First-principles data

AM05 predicts that an iron-on-ruthenium substitution (site 3 of 3) in Al₆NiRu₅ [No. 123] (1 in 20) (remark: doubtful) has a total magnetization of the cell of 2.19 μB.

SevenNet-l3i5 (machine-learned potential) gives Cu₂IrMg₃(10-10) surface [No. 164] (11.4 Å film) a surface energy σ of 1.30 J/m².

vdW-DF-cx predicts that HgLiKF₆(11-20) surface [No. 149] (5.4 Å film) has a conduction band minimum below the vacuum level of 7.55 eV.

rVV10 predicts that neutral antisite titanium on the molybdenum sublattice (next to 5 S and 1 Se) in MoTiS₂Se₂ [No. 6] (24-atom cell) has a density of states within about 0.4 eV of the Fermi energy of 0.467 states/eV per atom.

PET-MAD-S 1.6 (machine-learned potential) predicts that Sn₃Mg₄Ca [No. 123] has a bulk modulus K of 42 GPa.

MACE-MPA-0 (machine-learned potential) gives a neutral vacancy on the palladium sublattice in Pd₃Zr₃Mg₂ [No. 193] (32-atom cell, from the pure elements) a formation enthalpy of 2.48 eV.

HSEsol gives YMg₆Ca₂(10-10) surface [No. 191] (7.9 Å film) a calculated band gap Eg of 0.00 eV.

hybrid DFT (HSE06) gives an antimony-on-cobalt substitution in SnCoLi₂S₄ [No. 7] (1 in 4) a calculated largest eigenvalue gap in the neighborhood of the Fermi level of 1.046 eV, a calculated energy gap between occupied and unoccupied states of 0.715 eV, a total magnetization of the cell of 8 μB and a highest spin moment of any atom of 2.587 μB. As measured, undoped SnCoLi2S4 (monoclinic, Pc) has a band gap of 2.42 eV.

PET-MAD-S 1.6 (machine-learned potential) predicts that Sr2MgPd4Sb3 [P-4m2] (remark: doubtful: the cell is unstable against strain in DFT) has an elastic stiffness coefficient c44 of 21.06 GPa and a ν_VRH of 0.357.

DFT (r2SCAN) gives a niobium-on-vanadium substitution in V₂HfBaO₈ [No. 164] (1 in 6) a length of lattice vector a of 5.664 angstrom, a unit-cell edge length c of 7.280 angstrom, an average distance from the dopant site to its 4 nearest neighbors of 1.845 angstrom and a ΔV_atom/V_atom of 1.601 %.

hybrid DFT (HSE06) predicts that a neutral interstitial hydrogen atom in ZrMgSi₂O₇ [No. 5] (33-atom cell) has a calculated largest eigenvalue gap in the neighborhood of the Fermi level of 4.811 eV, a calculated energy gap between occupied and unoccupied states of 1.591 eV, a total magnetization of the cell of 1 μB and a highest spin moment of any atom of 0.690 μB.

DFT-PBEsol predicts that Sc₃LuGe₄ [No. 8] has a density of states within about 0.4 eV of the Fermi energy of 0.495 states/eV per atom, a Voigt–Reuss–Hill shear modulus of 62.34 GPa, a Young's modulus (Voigt–Reuss–Hill average) of 153.9 GPa, a maximum zone-centre vibrational frequency of the computational cell of 260.6 1/cm, an E_mix (ref. ScGe and LuGe, both Cmcm) of 6.963 meV/atom and a ν_VRH of 0.235.

rVV10 gives a tungsten-on-tantalum substitution (site 2 of 2) in Ta₂ZrHfSe₈ [No. 8] (1 in 4) a substitution energy of 1.54 eV.

DFT-PBEsol gives SnLaMg(001) surface [No. 139] (8.2 Å film) a density of states within about 0.2 eV of the Fermi energy of 0.291 states/eV per atom.

DFT (r2SCAN) predicts that InBa₂(100) surface [No. 62] (11.7 Å film) has a surface energy σ of 0.40 J/m².

DFT (r2SCAN) predicts that an antimony-on-tellurium substitution (next to 1 Ag and 3 Ga) in AgGaTe₂ (silver gallium ditelluride) [No. 160] (1 in 14) has a length of lattice vector a of 4.433 angstrom, a unit-cell edge length c of 21.87 angstrom, an average distance from the dopant site to its 4 nearest neighbors of 2.703 angstrom and a ΔV_atom/V_atom of -0.916 %.

hybrid DFT (HSE06) gives AuScBaSe₃(010) surface [No. 11] (4.1 Å film) a surface energy σ of 0.34 J/m².

r2SCAN+D3(BJ)-ATM gives a neutral vacancy on the sulfur sublattice (site 2 of 3) in Ag₃GeS₄ [No. 31] (32-atom cell) a density of states within about 0.4 eV of the Fermi energy of 0.492 states/eV per atom.

MS2 gives the (10-10) surface of Pb5SnS4Se2 [P-3m1] (7.3 Å film) a conduction band minimum below the vacuum level of 4.09 eV.

DFT (r2SCAN) gives the (110) surface plane of LiI (lithium iodide) [No. 225] (10.5 Å film) a conduction band minimum below the vacuum level of 1.73 eV. Experimentally, LiI (Fm-3m) has an electron affinity of 1.4 eV.

DFT (r2SCAN) predicts that AgCo₅Ti₄ [No. 123] has a length of lattice vector a of 2.993 angstrom, a unit-cell edge length c of 14.50 angstrom, a ρ of 7.594 g/cm^3, an average nearest-neighbor distance ⟨dNN⟩ of 2.500 angstrom and a minimum interatomic distance of 2.406 angstrom.

hybrid DFT (HSE06) predicts that Cu2ZnGa2S5 [Cm] has a calculated band gap Eg of 1.72 eV.

DFT (r2SCAN) predicts that In3AlGa2As3Sb3 [P31m] has a Voigt–Reuss–Hill shear modulus of 30.52 GPa, a Young's modulus (Voigt–Reuss–Hill average) of 77.45 GPa, an E_mix (ref. InGaAsSb and InAlAsSb, both P3m1) of 0.736 meV/atom, a ν_VRH of 0.269, a calculated Vickers hardness (empirical relation) of 4.609 GPa and a longitudinal acoustic velocity (polycrystalline average) of 4.269 km/s.

DFT (r2SCAN) gives TiHfSr₂O₆ [No. 87] a ρ of 6.468 g/cm^3, an average nearest-neighbor distance ⟨dNN⟩ of 2.109 angstrom, a length of lattice vector a of 5.629 angstrom, a unit-cell edge length c of 8.062 angstrom, an average nearest-neighbor distance around Ti (CN = 6) of 1.967 angstrom and an average nearest-neighbor distance around Hf (CN = 6) of 2.061 angstrom.

r2SCAN+rVV10 gives HgKS [No. 12] a mh* (harmonic average over directions) of 1.524 m0.

hybrid DFT (HSE06) gives InAl2BP4 [Amm2] a Voigt–Reuss–Hill shear modulus of 53.87 GPa, a Young's modulus (Voigt–Reuss–Hill average) of 134.8 GPa, a ν_VRH of 0.252, a calculated Vickers hardness (empirical relation) of 8.134 GPa, a longitudinal acoustic velocity (polycrystalline average) of 7.049 km/s and a transverse sound velocity vt of the polycrystalline aggregate of 4.062 km/s.

DFT (r2SCAN) predicts that an ultrathin sheet of BiSeBr (bismuth selenide bromide) (remark: doubtful) has a conduction band minimum below the vacuum level of 4.91 eV.

AM05 predicts that Al₂AuZr [No. 63] has a density of states within about 0.2 eV of the Fermi energy of 0.634 states/eV per atom.

DFT-PBEsol predicts that V4AuCuC2 [P-6m2] has an average volume per atom of 11.6 Å3/atom.

DFT (r2SCAN) gives neutral antisite vanadium on the tantalum sublattice in W₃VTa₂ [No. 123] (24-atom cell) an average nearest-neighbor outward relaxation at the defect site of -0.022 angstrom and a maximum atomic displacement in the host lattice of 0.038 angstrom.

PBEsol+SOC predicts that FeCo4Al5 [P4/mmm] has a magnetic moment of 0.03 μB/atom.

DFT-PBEsol gives the (100) surface of Li2ZrO3 [Cmmm] (8.4 Å film) an ionization potential of 5.73 eV.